RPBE//rev-vdW-DF2 predicts that the surface reaction CH3F_ads → CH3_ads + F_ads on NiAl(110), Al/Ni termination (remark: the reactant is unbound in this method, so this means little) has an activation barrier from the adsorbed reactant of 0.76 eV.
RPBE on r2SCAN+rVV10 geometries gives one Cs atom on free-standing monolayer 1H-MoS2 with one S vacancy in the upper face (remark: not checked against measurements) a barrier to pass through the sheet from where it lands (from above) of 12.07 eV and a barrier to pass through the sheet from where it lands (from below) of 11.82 eV.
a mean-field microkinetic model on rev-vdW-DF2 (worse than guessing on published processes) gives two-step thermal ALD of Ru on Ru(0001), with a Ru(C2H5)Cp(CO)2 dose followed by a CH3CH2OH dose (doses: 10 Pa for 2 s then 100 Pa for 10 s, with 5 s purges) (remark: this model missed its lab check; the model has no sink for the precursor's carbon, so any that stays limits growth; no growth of Ru, with solid C favoured; that may be false, as this functional puts deposition too far uphill) a net Ru growth per cycle (100 °C) of 0.00 atoms/nm², a net Ru growth per cycle (200 °C) of 0.00 atoms/nm², a net Ru growth per cycle (300 °C) of 0.00 atoms/nm² and a net Ru growth per cycle (400 °C) of 0.00 atoms/nm².
HSE06 gives O vacancy near the amorphous HfO2/amorphous InGa3Zn2O8 interface (a-HfO2 side, 4.4 Å from interface 1, site with 3 Hf nearest neighbors, Fermi level at the valence band maximum of a-InGa3Zn2O8, O2 molecule reference) (remark: one site in one model; the defect moves or rebonds away from this site; a lower structure may be missing; not checked against measurements) a formation energy (charge +2) of -3.83 eV.
r2SCAN predicts that GaN with dual cation substitution by Mg (25%) and Si (25%) in the layered-hexagonal (h-BN-type) phase, layers held planar (stress-free, Ga24Mg12Si12N48 SQS supercell, one configuration) (remark: not checked against measurements) has an energy relative to the wurtzite phase of 414.8 meV per formula unit.
r2SCAN ΔSCF on r2SCAN+rVV10 geometries gives an F atom (bonded to Ta; F-Ta 1.88 Å; one of 4 alike) of intact adsorbed TaF5 on bare Cu(111) (coverage 1.14 per nm²) (remark: its lab check passed, but had no case like this) a core-level F 1s binding energy (from the Fermi level, calibrated to one measured line) of 684.82 eV.
PBEsol predicts that a perovskite cell of 8 SrTiO3 units with 4 of its strontium atoms replaced by barium (one quasi-random cell, (001) film at +2% biaxial strain, space group Ama2) (remark: not checked against measurements; for one orientation of the dopants) has a lowest zone-center optical phonon (40-atom cell, no LO-TO splitting) of 75 cm-1 and a highest zone-center optical phonon (40-atom cell, no LO-TO splitting) of 791 cm-1.
RPBE on r2SCAN+rVV10 geometries gives one Ag atom on suspended graphene containing a single C vacancy (remark: the same calculation in r2SCAN+rVV10 missed its lab check) a binding energy (at its deepest site, against the free atom, positive if bound) of 1.08 eV, an energy relative to the free atom (at the transition state for passing through) of 1.96 eV, an energy relative to an adatom on the pristine sheet (at its deepest site) of -1.33 eV and an energy relative to an adatom on the pristine sheet (at the transition state for passing through) of 1.72 eV.
HSE06 on r2SCAN geometries predicts that the O atom (of those within 4 Å) whose 1s level changes most at an O vacancy holding one H (charge +1) in In-Ga-Zn oxide (amorphous, 1:3:6 metal atomic ratio) (remark: such values missed their lab check; a learned potential made the glass; some sites include a lasting rearrangement of the glass) has a size of the quadrupole coupling C_Q of ¹⁷O (mean over 12 sites) of 4.14 MHz, a size of the quadrupole coupling C_Q of ¹⁷O (lowest of 12 sites) of 1.90 MHz, a size of the quadrupole coupling C_Q of ¹⁷O (highest of 12 sites) of 6.05 MHz and a scatter (1σ) of the size of the quadrupole coupling C_Q of ¹⁷O (over 12 sites) of 1.34 MHz.
r2SCAN ΔSCF predicts that an O atom (neighbours Zn at 1.83 Å (which has 3 O), Ga at 1.85 Å (4 O), Zn at 1.95 Å (5 O); 3.48 Å from the defect) at an O vacancy (charge +2; the missing O was bonded to 1 Ga and 2 Zn; nearest metals Zn at 2.4 Å, Zn at 2.5 Å, Ga at 3.0 Å, Zn at 3.6 Å and Zn at 3.6 Å) in amorphous In-Ga-Zn oxide (In:Ga:Zn = 1:1:2) (remark: not checked against measurements; a learned potential made the glass; without the cell's charged background, about 0.2 eV higher per unit of positive charge) has a core-level O 1s binding-energy shift (relative to its element's mean in the defect-free film) of -0.08 eV.
HSE06 on r2SCAN+rVV10 geometries predicts that the 180° domain wall on (010) in polar orthorhombic (Pca21) HfO2 (with the tetragonal pattern reversed and the polar layers shifted by half a cell, at +2% biaxial strain across the polar axis) (remark: not checked against measurements) has a computed band gap (of a single domain, on the supercell's k-mesh) of 6.11 eV, a computed band gap (with the walls, on the supercell's k-mesh) of 5.63 eV, a valence band edge relative to a single domain's of 0.24 eV and a conduction band edge relative to a single domain's of -0.23 eV.
LDA on rescaled PBEsol geometries gives the open step edge parallel to [11-2] between (111) terraces of Al3Sc (L12 structure, unreconstructed, one layer high, from the vicinal (243) surface with terraces 8.6 Å wide, lowest-energy edge termination in PBEsol at midway chemical potentials, whose least coordinated atom is Sc with 6 neighbours, with 0.33 more Sc atoms per period than the crystal and its terraces would have) (remark: the same calculation in r2SCAN+rVV10 missed its lab check) a step formation energy per period (chemical potentials midway between the pure elements' limits) of 1272 meV, a step formation energy per length (chemical potentials midway between the pure elements' limits) of 128.6 meV/Å, a step formation energy per period (Al-rich, at pure Al's chemical potential) of 1604 meV and a step formation energy per period (Sc-rich, at pure Sc's chemical potential) of 940 meV.
HSE06-D3(BJ)//r2SCAN+rVV10 predicts that the reaction CH3* + H* → CH4(g) (recombinative desorption) at a threefold atom at the trench's edge and the dimer atom that it bears (Ga-CH3 and As-H) on otherwise clean GaAs(001)-β2(2×4) (2.55 nm² cell) (remark: r2SCAN+rVV10 missed its lab check on barriers; a higher saddle may lie on the way; the surface rearranged as it relaxed) has an activation barrier of 1.84 eV and a reverse barrier (from the adsorbed products) of 1.98 eV.
PBEsol ΔSCF on r2SCAN geometries gives an O atom (bonded to 2 Al at 1.74 to 1.79 Å and 1 Ru at 2.11 Å; 2.1 Å into the amorphous Al2O3 from the electrode's outer plane) in a stack of a-Al2O3 between ruthenium (0001) contacts (remark: atoms' shifts narrowly missed their lab check; one small model of the interface; the stack has a lower, rebuilt form; the shift's zero is unsure by a few tenths of an eV) a core-level O 1s binding-energy shift (relative to the mean line 3 to 5.5 Å from the metal in the amorphous Al2O3) of -0.80 eV, an initial-state part of the O 1s shift (relative to the mean line 3 to 5.5 Å from the metal in the amorphous Al2O3) of 0.22 eV and a final-state (screening) part of the O 1s shift (relative to the mean line 3 to 5.5 Å from the metal in the amorphous Al2O3) of -1.02 eV.
r2SCAN predicts that Sn replacing Ga, with added H, close to the interface of the a-SiO2/a-InGaZnO4 heterostructure, model no. 2 (3.9 Å into the a-InGaZnO4 from interface 1) (remark: one site in one model; not checked against measurements) has a binding energy (positive if bound) relative to a free H atom (Fermi level at the VBM of amorphous InGaZnO4) of 4.40 eV, a binding energy (positive if bound) relative to a free H atom (Fermi level at mid-gap of amorphous InGaZnO4) of 3.65 eV and a binding energy (positive if bound) relative to a free H atom (Fermi level at the CBM of amorphous InGaZnO4) of 2.89 eV.
LDA gives a perovskite cell of 8 CaTiO3 units with 2 of its titanium atoms replaced by zirconium (quasi-random site occupation (one cell), zero-stress geometry) (remark: not checked against measurements) an energy relative to 0.75 perovskite CaTiO3 + 0.25 perovskite CaZrO3 of 68.3 meV per formula unit.
LAK on r2SCAN geometries gives an H atom (neighbours Zn at 1.72 Å (which has 4 O), In at 1.94 Å (5 O); nearest O at 2.50 and 2.52 Å) at an O vacancy holding one H (charge +1; as H on metal; the missing O was bonded to 3 In and 1 Zn; nearest metals Zn at 2.1 Å, In at 2.1 Å, In at 2.6 Å, In at 2.8 Å and Ga at 3.0 Å) in amorphous form of InGaZnO4 (remark: such values missed their lab check, which had only other elements; a learned potential made the glass; the structure isn't a minimum in HSE06; the sign means little, as η is near 1) a quadrupole coupling C_Q of ²H of 0.037 MHz and a field-gradient asymmetry η of 0.95.
r2SCAN predicts that CdTe (F-43m) (in tension along [100], other stresses relaxed) (remark: past the first instability in r2SCAN) has a transverse strain (along [010], at 47.5% tensile strain) of -13.7 %.
RPBE gives a Sc substitutional in Ta (Im-3m, no. 229) (remark: the same calculation in PBEsol missed its lab check) a relaxation volume of 3.8 Å³, a slope of the formation energy with tensile biaxial strain in the (110) plane of -44 meV/% and a slope of the formation energy with tensile strain under uniaxial stress along [100] of -11 meV/%.
r2SCAN+rVV10 predicts that one Ar atom on free-standing monolayer h-BN with a divacancy (at the penetration transition state) (remark: bonds of the sheet break open) has a distance from the sheet's mid-plane of 0.44 Å, a lateral distance from the defect's centre of 0.34 Å, a Bader charge of Ar of -0.04 e, a shortest distance from the guest Ar to the sheet's B of 2.00 Å, a widening of the opening (mean in-plane move of the nearest atoms away from the guest) of 0.40 Å and a largest displacement of an atom of the sheet of 0.96 Å.
rev-vdW-DF2 gives Mo(CH2CCH2) adsorbed on the Mo(111) surface a net Bader charge on the adsorbate of -0.74 e, a work function change on adsorption (one adsorbate per 1.2 nm²) of -0.16 eV and a highest harmonic wavenumber of the adsorbate of 2955 cm-1.
r2SCAN+rVV10 gives Ti-doped polar orthorhombic Hf0.5Zr0.5O2 (Pca2₁) with Ti on 6.25% of cation sites (single-domain (001) epitaxial film at 0% in-plane biaxial strain, single Hf15Zr15Ti2O64 SQS, 1 ∥ long axis, 3 ∥ polarization defined relative to the fluorite phase) (remark: not checked against measurements) an elastic constant C11 of 347 GPa, an elastic constant C22 of 390 GPa, an elastic constant C33 of 381 GPa, an elastic constant C23 of 120 GPa, an elastic constant C13 of 91 GPa and an elastic constant C12 of 127 GPa.
PBE0-D3(BJ)//ωB97X-D3(BJ) gives the gas-phase dissociative electron attachment e⁻ + InF2(NH2) → InF(NH2) + F⁻ (remark: not checked against measurements) a thermochemical threshold energy at 0 K of 1.23 eV.
scalar-relativistic r2SCAN predicts that an isolated pair of neutral Al and Sr atoms (lowest electronic state found, the interaction energy over the bare nuclei's repulsion) (remark: not checked against measurements) has a screening function (0.2 Å apart) of 0.262, a screening function (0.25 Å apart) of 0.204, a screening function (0.3 Å apart) of 0.159, a screening function (0.35 Å apart) of 0.127, a screening function (0.4 Å apart) of 0.104 and a screening function (0.45 Å apart) of 0.0866.